Relaxed structures from a DFT study of an O vacancy near the interface of SiO2 on 4H-SiC(1-100)

They can include metastable forms and reference structures, such as a clean host or a free molecule. Learned potentials proposed many of the starting structures, and made any amorphous part.

A periodic cell (C80H4O68Si112), relaxed in r2SCAN:
264
Lattice="12.3112 0 0 0 10.0772 0 -0.1149 0.7693 25.09" pbc="T T T"
Si 7.622 5.171 0.194
Si 4.524 5.287 0.175
C 7.76 7.077 0.202
C 1.484 7.191 0.227
C 4.602 7.202 0.153
H 3.03 10.045 0.176
Si 1.475 5.301 0.315
Si 10.746 5.151 0.358
C 10.742 7.044 0.371
Si 6.091 2.704 1.142
Si 3.023 2.794 1.131
C 6.07 4.588 1.058
C 9.15 4.552 1.138
Si 3.05 7.775 1.125
Si 6.159 7.784 1.052
Si 9.181 2.708 1.232
Si 12.291 2.66 1.162
C 12.298 4.547 1.181
C 3.03 4.688 1.188
Si 9.211 7.77 1.196
Si 12.279 7.771 1.182
C 3.038 9.643 1.199
C 12.231 9.649 1.194
C 6.163 9.667 1.162
C 9.188 9.665 1.182
Si 1.494 0.208 2.045
Si 4.587 0.217 2.026
C 1.523 2.1 2.038
C 4.547 2.115 2.011
Si 7.66 0.203 2.093
Si 10.719 0.199 2.099
C 7.628 2.099 2.073
C 10.739 2.093 2.077
Si 6.103 5.233 2.88
Si 9.174 5.227 2.922
C 6.142 7.132 2.855
C 9.201 7.124 2.949
C 12.28 7.117 2.945
C 3.046 7.155 2.918
Si 12.277 5.216 2.954
Si 3.038 5.267 2.951
Si 1.505 2.723 3.822
Si 4.563 2.727 3.805
Si 7.644 2.723 3.834
Si 10.735 2.72 3.84
C 1.504 4.613 3.848
C 4.577 4.618 3.812
C 7.637 4.611 3.808
C 10.721 4.608 3.823
Si 10.74 7.749 3.839
Si 1.506 7.764 3.828
Si 4.595 7.77 3.785
Si 7.657 7.753 3.814
C 1.492 9.652 3.827
C 4.587 9.658 3.809
C 7.66 9.641 3.851
C 10.728 9.638 3.858
Si 3.039 0.203 4.705
Si 6.116 0.205 4.714
Si 9.195 0.2 4.74
Si 12.271 0.203 4.728
C 3.035 2.099 4.707
C 6.104 2.099 4.699
C 9.192 2.098 4.724
C 12.273 2.101 4.718
Si 1.494 5.246 5.622
Si 4.577 5.247 5.59
Si 7.647 5.246 5.592
Si 10.725 5.245 5.603
C 1.5 7.141 5.613
C 4.586 7.144 5.576
C 7.656 7.138 5.593
C 10.734 7.136 5.614
Si 3.03 2.727 6.48
Si 6.111 2.726 6.468
Si 9.197 2.728 6.499
Si 12.264 2.729 6.492
C 3.039 4.617 6.502
C 6.108 4.614 6.474
C 9.192 4.617 6.489
C 12.255 4.618 6.506
Si 3.046 7.763 6.489
Si 6.121 7.766 6.479
Si 9.194 7.765 6.496
Si 12.267 7.764 6.508
C 3.035 9.652 6.487
C 6.119 9.654 6.488
C 9.199 9.654 6.512
C 12.267 9.652 6.505
C 4.574 2.101 7.338
C 1.483 2.103 7.369
C 7.65 2.104 7.362
C 10.738 2.112 7.406
Si 1.492 10.285 7.383
Si 4.577 10.282 7.365
Si 7.658 10.287 7.383
Si 10.736 10.29 7.407
Si 6.107 5.249 8.245
Si 3.037 5.247 8.29
Si 9.192 5.254 8.271
Si 12.245 5.251 8.291
C 3.045 7.141 8.279
C 6.127 7.141 8.25
C 9.193 7.147 8.275
C 12.256 7.144 8.295
Si 1.47 2.723 9.14
Si 4.575 2.73 9.092
Si 7.649 2.735 9.13
C 7.643 4.625 9.112
C 4.583 9.64 9.134
Si 10.737 2.74 9.198
C 1.471 4.613 9.16
C 4.589 4.62 9.176
C 10.71 4.634 9.223
Si 1.495 7.768 9.162
Si 4.606 7.758 9.152
Si 7.657 7.775 9.16
Si 10.712 7.776 9.192
C 1.485 9.655 9.164
C 7.665 9.658 9.16
C 10.737 9.664 9.19
C 3.034 2.074 9.931
C 6.094 2.087 9.962
C 9.182 2.106 10.024
Si 3.045 10.254 10.016
Si 6.115 10.289 10.013
C -0.03 2.123 10.126
Si -0.041 10.296 10.097
Si 9.197 10.306 10.066
Si 1.462 5.261 10.929
Si 7.626 5.268 10.865
C 4.651 7.148 10.942
C 1.495 7.152 10.943
C 7.656 7.17 10.95
Si 4.631 5.246 10.993
Si 10.698 5.287 11.035
C 10.684 7.186 11.003
Si 3.008 2.724 11.632
Si 6.038 2.69 11.708
Si 9.173 2.703 11.796
C 3.01 4.614 11.756
C 6.18 4.553 11.832
C 9.111 4.58 11.789
Si 3.091 7.726 11.779
Si 12.255 7.79 11.821
C 3.058 9.596 11.795
C 6.132 9.74 11.801
C 12.242 4.673 11.941
Si 6.158 7.845 11.857
Si 9.146 7.868 11.883
C -0.041 9.651 11.893
C 9.185 9.759 11.874
Si -0.038 2.775 11.95
C 4.489 2.124 12.604
Si 7.621 0.393 12.743
C 1.591 2.058 12.687
C 10.702 2.111 12.731
C 7.567 2.275 12.71
Si 1.552 10.224 12.701
Si 4.564 10.311 12.667
Si 10.745 10.315 12.815
O 8.697 4.835 13.203
O 3.256 6.953 13.234
O 12.198 7.127 13.323
Si 7.22 4.089 13.384
Si 2.957 5.364 13.46
O 6.357 7.509 13.485
O 8.948 7.572 13.507
Si 0.046 5.53 13.627
H 10.63 2.514 13.751
O 2.112 2.51 13.997
H 4.587 9.849 14.071
Si 3.751 2.804 14.151
O 1.528 5.273 14.197
O 1.722 9.627 14.2
O 7.596 9.755 14.217
Si 7.636 8.122 14.332
O 3.942 4.431 14.356
O 10.829 9.822 14.384
O 6.576 4.415 14.806
O 11.367 5.107 14.833
O 4.293 2.107 15.481
Si 1.787 8.897 15.64
O 2.799 7.614 15.745
O 7.63 7.81 15.913
Si 11.196 9.362 15.903
O 0.249 8.469 15.968
Si 6.163 4.938 16.292
O 5.158 6.238 16.282
O 11.072 3.057 16.428
Si 11.392 4.649 16.385
O 9.957 8.615 16.604
Si 4.07 7.355 16.749
O 2.364 10.012 16.679
O 11.518 0.559 16.829
Si 4.271 2.741 16.972
O 7.581 5.19 16.968
O 4.697 8.864 17.004
O 5.55 3.699 17.142
O 0.535 4.863 17.105
O 3.016 3.741 17.155
O 10.237 5.408 17.206
Si 8.489 8.309 17.225
Si 11.716 1.991 17.466
Si 3.673 9.997 17.644
O 0.958 2.353 17.732
O 4.272 1.409 17.895
Si 1.575 3.85 17.852
Si 8.804 5.47 17.955
O 7.768 9.598 17.952
O 3.409 6.912 18.172
O 8.606 7.068 18.302
O 11.027 2.143 18.914
O 8.761 4.314 19.108
O 3.239 9.429 19.096
O 1.81 4.289 19.387
Si 3.382 7.861 19.495
Si 8.009 10.16 19.491
O 9.586 9.751 19.6
O 7.869 1.739 19.786
O 4.831 7.668 20.169
Si 8.522 3.213 20.308
O 11.707 8.136 20.316
O 2.089 7.492 20.371
Si 11.268 2.144 20.517
O 7.005 9.27 20.459
Si 10.677 9.344 20.72
Si 1.194 4.311 20.88
O 0.188 3.053 21.023
Si 0.624 7.309 21.031
O 11.525 10.699 21.021
O 9.889 2.781 21.069
O 0.369 5.705 21.063
Si 6.114 8.023 21.077
O 6.955 6.648 21.261
O 7.781 4.147 21.451
O 9.686 8.943 21.925
O 2.425 4.13 21.953
Si 7.814 5.614 22.178
O 9.255 6.396 22.366
O 0.659 7.9 22.524
O 5.492 8.333 22.531
Si 9.386 7.874 23.065
O 2.937 8.977 23.108
Si 2.734 4.508 23.496
Si 1.403 8.794 23.627
Si 4.474 8.932 23.61
O 7.316 5.451 23.726
O 0.753 10.303 23.675
O 4.967 10.498 23.733
O 4.084 5.423 23.756
O 7.641 0.908 23.861
O 10.486 0.877 23.888
O 1.449 5.423 23.908
O 8.009 8.239 23.897
H 10.69 5.492 24.042
O 10.666 8.122 24.039
Si 11.977 1.043 24.563
Si 6.165 1.127 24.557
Si 9.064 1.216 24.603
O 2.852 3.265 24.575
O -0.098 2.663 24.77
O 5.951 2.736 24.752
O 9.075 2.838 24.819

A periodic cell (C80H4O68Si112, charge -1, net moment 1 μB), relaxed in r2SCAN:
264
Lattice="12.3112 0 0 0 10.0772 0 -0.1149 0.7693 25.09" pbc="T T T"
Si 7.629 5.166 0.182
Si 4.534 5.279 0.167
C 7.763 7.072 0.202
C 1.496 7.188 0.239
C 4.61 7.195 0.151
H 3.044 10.035 0.171
Si 10.756 5.149 0.346
Si 1.486 5.298 0.313
C 10.745 7.041 0.367
C 6.081 4.579 1.046
Si 6.103 2.695 1.136
Si 3.035 2.787 1.122
C 9.16 4.546 1.123
Si 3.063 7.768 1.131
Si 6.168 7.775 1.055
Si 9.192 2.702 1.225
Si 12.303 2.656 1.158
C -0.004 4.542 1.169
C 3.042 4.681 1.179
Si 9.219 7.762 1.197
Si 12.286 7.766 1.181
C 3.051 9.636 1.195
C 12.241 9.645 1.189
C 6.174 9.659 1.157
C 9.2 9.658 1.176
Si 1.507 0.201 2.042
Si 4.6 0.209 2.024
C 1.536 2.094 2.028
C 4.559 2.107 2.002
Si 7.672 0.195 2.091
Si 10.731 0.192 2.097
C 7.641 2.092 2.065
C 10.751 2.087 2.07
Si 6.119 5.223 2.874
Si 9.189 5.218 2.915
Si 12.291 5.208 2.946
Si 3.055 5.257 2.945
C 3.063 7.146 2.915
C 6.157 7.123 2.851
C 9.215 7.115 2.945
C 12.293 7.11 2.938
Si 1.523 2.715 3.817
Si 4.58 2.718 3.8
Si 7.66 2.713 3.831
Si 10.751 2.711 3.837
C 1.52 4.604 3.832
C 4.595 4.608 3.8
C 7.653 4.601 3.796
C 10.737 4.599 3.811
Si 7.672 7.743 3.814
Si 10.755 7.74 3.838
Si 1.521 7.755 3.824
Si 4.612 7.76 3.786
C 1.509 9.643 3.818
C 4.604 9.649 3.802
C 7.677 9.631 3.844
C 10.745 9.629 3.851
Si -0.022 0.193 4.725
Si 3.057 0.193 4.702
Si 6.133 0.195 4.713
Si 9.212 0.19 4.738
C -0.019 2.091 4.708
C 3.053 2.09 4.699
C 6.121 2.089 4.691
C 9.209 2.088 4.716
Si 1.516 5.235 5.61
Si 4.599 5.236 5.584
Si 7.669 5.234 5.588
Si 10.746 5.233 5.597
C 1.52 7.131 5.601
C 4.608 7.133 5.568
C 7.677 7.127 5.587
C 10.755 7.125 5.606
Si -0.024 2.717 6.489
Si 3.054 2.717 6.479
Si 6.134 2.715 6.467
Si 9.217 2.716 6.499
C -0.03 4.606 6.487
C 3.058 4.607 6.482
C 6.131 4.602 6.46
C 9.215 4.605 6.476
Si -0.022 7.752 6.504
Si 3.067 7.753 6.483
Si 6.143 7.754 6.479
Si 9.216 7.752 6.496
C -0.02 9.641 6.496
C 3.056 9.642 6.477
C 6.14 9.642 6.48
C 9.221 9.641 6.503
C 4.598 2.09 7.334
C 1.509 2.092 7.363
C 7.672 2.091 7.357
C 10.763 2.097 7.395
Si 1.517 10.274 7.381
Si 4.599 10.274 7.362
Si 7.679 10.275 7.382
Si 10.76 10.276 7.401
Si 6.135 5.232 8.242
C 6.153 7.128 8.242
Si -0.035 5.236 8.277
Si 3.065 5.234 8.275
Si 9.216 5.236 8.268
C -0.027 7.13 8.284
C 3.069 7.131 8.262
C 9.22 7.132 8.267
Si 1.505 2.712 9.143
Si 4.614 2.723 9.1
Si 7.671 2.725 9.138
C 1.502 4.602 9.144
C 4.606 4.61 9.144
C 7.673 4.61 9.1
Si 4.63 7.748 9.144
C 4.606 9.633 9.123
C 7.688 9.643 9.147
Si 10.764 2.724 9.194
C 10.749 4.615 9.19
Si 1.525 7.756 9.154
Si 7.683 7.756 9.164
Si 10.74 7.758 9.189
C 1.514 9.644 9.158
C 10.768 9.648 9.176
C 3.068 2.066 9.934
C 6.126 2.091 9.985
C 9.211 2.084 10.017
Si 3.074 10.246 10.018
Si 6.14 10.291 10.008
C 0.003 2.111 10.12
Si -0.013 10.284 10.091
Si 9.225 10.284 10.053
Si 1.503 5.247 10.919
Si 7.64 5.234 10.885
C 1.528 7.142 10.929
C 4.665 7.132 10.916
C 7.687 7.146 10.941
Si 4.682 5.228 10.972
Si 10.731 5.258 10.999
C 10.722 7.158 10.993
Si 3.069 2.72 11.643
C 3.051 4.606 11.741
C 9.158 4.564 11.746
Si 9.22 2.705 11.793
Si 6.108 2.758 11.764
C 6.198 4.591 11.821
Si 3.124 7.716 11.772
Si -0.022 7.775 11.808
Si 6.172 7.81 11.828
C 3.088 9.589 11.801
C 6.148 9.691 11.766
C 9.231 9.7 11.84
C -0.029 4.661 11.919
Si 9.174 7.82 11.882
C -0.009 9.64 11.886
Si 0.009 2.767 11.952
C 4.55 2.118 12.619
C 1.647 2.061 12.691
C 7.638 2.146 12.654
C 10.751 2.097 12.72
Si 1.581 10.233 12.695
Si 4.613 10.306 12.661
Si 7.658 10.357 12.68
Si 10.762 10.304 12.789
O 8.827 4.933 13.123
O 3.282 6.952 13.23
O -0.06 7.115 13.312
Si 3.018 5.353 13.447
O 6.336 7.519 13.46
O 8.953 7.571 13.513
Si 0.098 5.514 13.6
H 10.658 2.487 13.743
O 7.394 2.86 13.911
Si 7.296 4.58 13.856
O 2.184 2.504 14.004
H 4.628 9.837 14.064
Si 3.834 2.814 14.163
O 1.579 5.251 14.18
O 1.701 9.675 14.216
O 7.606 9.72 14.187
O 4.027 4.443 14.338
Si 7.618 8.084 14.323
O 10.803 9.828 14.366
O 11.403 5.091 14.792
O 4.33 2.17 15.546
Si 1.705 8.947 15.648
O 2.732 7.685 15.753
O 7.583 7.823 15.919
Si 11.143 9.385 15.886
O 0.18 8.475 15.95
Si 11.334 4.662 16.341
O 11.027 3.071 16.42
O 5.011 6.334 16.496
O 9.911 8.65 16.605
O 2.204 10.05 16.744
O 11.488 0.579 16.815
Si 3.92 7.475 16.846
Si 4.176 2.819 17.015
O 7.458 5.161 17.012
O 2.915 3.837 17.077
O 0.432 4.914 17.139
O 10.132 5.425 17.085
O 4.544 8.98 17.123
Si 8.448 8.322 17.213
O 5.433 3.728 17.405
Si 5.893 5.291 17.436
Si 11.677 2.011 17.453
O 0.911 2.401 17.734
Si 3.49 10.096 17.733
Si 1.506 3.909 17.835
Si 8.753 5.475 17.917
O 4.049 1.513 17.969
O 7.734 9.608 17.961
O 3.183 7.053 18.24
O 8.582 7.076 18.288
O 10.992 2.143 18.909
O 8.796 4.329 19.094
O 3.078 9.54 19.204
O 1.785 4.329 19.374
Si 7.991 10.177 19.487
Si 3.283 7.971 19.573
O 9.566 9.759 19.603
O 7.863 1.758 19.781
O 4.779 7.77 20.145
Si 8.522 3.234 20.289
O 11.675 8.142 20.361
Si 11.252 2.157 20.507
O 2.066 7.54 20.519
O 6.989 9.296 20.469
Si 10.649 9.365 20.732
Si 1.18 4.325 20.871
O 0.179 3.061 21.004
O 11.508 10.714 21.02
O 9.879 2.8 21.071
O 0.343 5.71 21.084
Si 0.579 7.316 21.096
Si 6.081 8.05 21.056
O 6.907 6.661 21.233
O 7.768 4.173 21.422
O 2.416 4.136 21.941
O 9.654 8.987 21.941
Si 7.788 5.64 22.149
O 9.224 6.433 22.332
O 5.474 8.329 22.524
O 0.596 7.892 22.593
Si 9.357 7.895 23.061
O 2.93 8.965 23.111
Si 2.738 4.509 23.485
Si 1.401 8.792 23.648
Si 4.469 8.927 23.612
O 4.092 5.42 23.744
O 7.313 5.465 23.706
O 0.767 10.308 23.679
O 4.969 10.492 23.733
O 7.649 0.903 23.856
O 10.497 0.877 23.885
O 1.458 5.429 23.901
O 7.982 8.243 23.896
H 10.697 5.503 24.024
O 10.634 8.132 24.038
Si 11.985 1.044 24.563
Si 6.173 1.117 24.554
Si 9.073 1.21 24.6
O 2.858 3.264 24.562
O 5.961 2.728 24.744
O -0.088 2.663 24.763
O 9.084 2.832 24.811

A periodic cell (C80H4O68Si112, charge +2), relaxed in r2SCAN:
264
Lattice="12.3112 0 0 0 10.0772 0 -0.1149 0.7693 25.09" pbc="T T T"
Si 7.633 5.166 0.186
Si 4.536 5.283 0.168
C 7.763 7.073 0.201
C 1.501 7.195 0.242
C 4.612 7.198 0.155
H 3.048 10.044 0.177
Si 10.761 5.155 0.347
Si 1.489 5.305 0.316
C 10.748 7.047 0.363
Si 6.108 2.699 1.138
Si 3.038 2.793 1.129
C 6.085 4.583 1.051
C 9.166 4.552 1.13
Si 3.067 7.775 1.131
Si 6.171 7.78 1.053
Si -0.003 2.665 1.162
Si 9.198 2.708 1.229
C 0 4.55 1.177
C 3.046 4.687 1.185
Si 9.222 7.769 1.192
Si 12.289 7.775 1.177
C 3.056 9.643 1.201
C 6.179 9.664 1.161
C 9.205 9.665 1.18
C 12.247 9.653 1.193
Si 1.511 0.209 2.042
Si 4.606 0.216 2.022
C 1.54 2.101 2.04
C 4.564 2.114 2.011
Si 7.678 0.202 2.088
Si 10.737 0.2 2.096
C 7.646 2.098 2.073
C 10.756 2.094 2.079
Si -0.013 5.217 2.947
Si 6.125 5.23 2.872
Si 9.197 5.227 2.914
Si 3.061 5.265 2.946
C -0.012 7.118 2.942
C 6.163 7.13 2.857
C 9.222 7.123 2.948
C 3.069 7.153 2.922
Si 1.529 2.723 3.821
Si 4.587 2.725 3.801
Si 7.667 2.721 3.83
Si 10.758 2.72 3.838
C 1.528 4.613 3.846
C 4.602 4.616 3.81
C 7.661 4.609 3.805
C 10.744 4.607 3.821
Si 10.764 7.749 3.832
Si 1.528 7.764 3.82
Si 4.619 7.769 3.781
Si 7.68 7.752 3.807
C 1.516 9.652 3.827
C 4.611 9.656 3.81
C 7.684 9.64 3.851
C 10.752 9.638 3.859
Si -0.014 0.202 4.724
Si 3.064 0.202 4.699
Si 6.14 0.204 4.707
Si 9.22 0.199 4.733
C -0.013 2.1 4.724
C 3.061 2.098 4.712
C 6.129 2.098 4.702
C 9.217 2.097 4.728
Si 1.526 5.246 5.613
Si 4.608 5.246 5.58
Si 7.679 5.245 5.581
Si 10.759 5.244 5.594
C 1.53 7.14 5.612
C 4.617 7.142 5.577
C 7.688 7.137 5.594
C 10.767 7.135 5.614
Si -0.014 2.727 6.492
Si 3.061 2.724 6.477
Si 6.143 2.724 6.463
Si 9.23 2.725 6.495
C -0.02 4.616 6.507
C 3.074 4.615 6.502
C 6.141 4.611 6.472
C 9.226 4.614 6.487
Si -0.01 7.763 6.501
Si 3.077 7.763 6.478
Si 6.153 7.766 6.467
Si 9.229 7.764 6.485
C -0.011 9.651 6.509
C 3.065 9.651 6.49
C 6.149 9.653 6.49
C 9.232 9.652 6.513
C 4.609 2.098 7.348
C 1.518 2.101 7.38
C 7.684 2.101 7.37
C 10.769 2.11 7.418
Si 1.526 10.283 7.382
Si 4.607 10.28 7.357
Si 7.69 10.284 7.37
Si 10.771 10.287 7.399
Si 6.145 5.25 8.227
Si -0.017 5.25 8.28
Si 3.074 5.247 8.276
Si 9.243 5.253 8.252
C -0.012 7.142 8.299
C 3.084 7.14 8.277
C 6.167 7.14 8.251
C 9.237 7.145 8.276
Si 1.514 2.72 9.143
Si 4.61 2.725 9.091
Si 7.692 2.728 9.127
C 7.686 4.615 9.1
Si 4.641 7.758 9.136
Si 7.7 7.778 9.139
C 4.616 9.64 9.138
Si 10.785 2.737 9.199
C 1.521 4.611 9.166
C 4.635 4.615 9.176
C 10.758 4.63 9.219
Si 1.539 7.767 9.159
Si 10.759 7.776 9.184
C 1.524 9.653 9.176
C 7.702 9.659 9.157
C 10.78 9.663 9.192
C 3.079 2.072 9.953
C 6.14 2.087 9.983
Si 3.081 10.251 10.025
Si 6.149 10.274 10
C 0.016 2.122 10.143
C 9.217 2.103 10.052
Si 0.001 10.294 10.1
Si 9.241 10.293 10.051
Si 7.703 5.295 10.803
Si 1.52 5.261 10.926
C 4.684 7.142 10.936
C 1.549 7.151 10.95
C 7.707 7.167 10.941
Si 4.643 5.26 10.958
Si 10.783 5.295 11.007
C 10.742 7.182 11.01
Si 3.062 2.721 11.65
Si 6.053 2.664 11.716
Si 9.282 2.702 11.809
C 3.074 4.61 11.776
C 6.231 4.569 11.816
C 9.181 4.589 11.755
Si 3.132 7.728 11.791
Si 0.004 7.79 11.829
Si 6.19 7.815 11.831
C 3.096 9.597 11.824
C 6.16 9.702 11.788
C -0.004 4.672 11.94
Si 9.204 7.847 11.879
C 0.004 9.654 11.911
C 9.241 9.73 11.854
Si 0.029 2.778 11.96
C 4.549 2.114 12.642
C 1.659 2.075 12.716
C 7.622 2.18 12.691
Si 1.588 10.242 12.722
Si 4.609 10.291 12.687
Si 7.672 10.347 12.683
C 10.773 2.109 12.757
Si 10.784 10.306 12.818
Si 7.342 4.267 13.211
O 8.821 4.927 13.214
O 3.322 6.962 13.254
O -0.026 7.122 13.333
Si 3.041 5.372 13.473
O 6.387 7.452 13.464
O 8.974 7.572 13.509
Si 0.131 5.524 13.62
H 10.702 2.497 13.783
O 2.201 2.539 14.024
O 7.315 2.878 14.061
H 4.648 9.844 14.097
Si 3.838 2.825 14.182
O 1.613 5.253 14.214
O 1.711 9.705 14.25
O 7.607 9.736 14.194
Si 7.647 8.103 14.314
O 4.108 4.468 14.358
O 10.776 9.822 14.388
O 11.408 5.08 14.777
O 4.345 2.206 15.578
Si 1.677 8.956 15.67
O 2.716 7.687 15.758
O 7.56 7.789 15.89
O 0.161 8.459 15.949
Si 11.115 9.358 15.91
Si 11.323 4.622 16.32
O 11.03 3.031 16.369
O 5.017 6.383 16.518
O 9.883 8.588 16.603
O 11.453 0.544 16.843
O 7.434 5.123 16.778
O 2.179 10.033 16.789
Si 5.878 5.135 16.903
Si 3.861 7.524 16.881
O 10.072 5.36 17.023
Si 4.068 2.792 17.052
O 2.868 3.855 17.088
O 4.524 8.994 17.141
O 0.385 4.907 17.152
Si 8.412 8.293 17.209
Si 11.659 1.99 17.449
O 5.352 3.764 17.436
O 0.898 2.388 17.71
Si 3.452 10.08 17.795
Si 1.449 3.907 17.872
Si 8.709 5.407 17.852
O 4.004 1.512 18.012
O 7.697 9.562 17.95
O 8.447 6.977 18.218
O 3.188 7.022 18.253
O 10.968 2.176 18.884
O 8.589 4.25 18.972
O 3.072 9.5 19.248
O 1.751 4.322 19.392
Si 7.966 10.135 19.491
Si 3.273 7.925 19.622
O 9.538 9.707 19.573
O 7.82 1.717 19.765
O 4.785 7.703 20.125
Si 8.451 3.2 20.271
O 11.661 8.133 20.362
Si 11.22 2.164 20.494
O 2.044 7.483 20.523
O 6.959 9.261 20.453
Si 10.624 9.349 20.727
Si 1.15 4.318 20.908
O 9.841 2.832 21.009
O 0.149 3.052 21.002
O 11.458 10.718 20.985
O 0.302 5.696 21.102
Si 0.548 7.301 21.12
Si 6.068 8.019 21.073
O 6.894 6.632 21.222
O 7.737 4.174 21.384
O 9.626 8.984 21.932
O 2.398 4.13 21.95
Si 7.783 5.628 22.156
O 9.214 6.429 22.317
O 5.445 8.311 22.517
O 0.587 7.9 22.6
Si 9.344 7.891 23.06
O 2.926 8.966 23.105
Si 2.737 4.508 23.496
Si 4.462 8.93 23.619
O 4.092 5.419 23.746
O 7.319 5.449 23.71
Si 1.4 8.801 23.652
O 0.767 10.316 23.677
O 4.981 10.486 23.728
O 7.656 0.907 23.857
O 10.502 0.886 23.883
O 1.459 5.434 23.906
O 7.965 8.234 23.889
H 10.701 5.505 24.026
O 10.621 8.134 24.033
Si 6.179 1.12 24.553
Si 11.989 1.054 24.563
Si 9.079 1.218 24.6
O 2.858 3.265 24.573
O 5.963 2.73 24.749
O -0.084 2.673 24.77
O 9.088 2.84 24.817
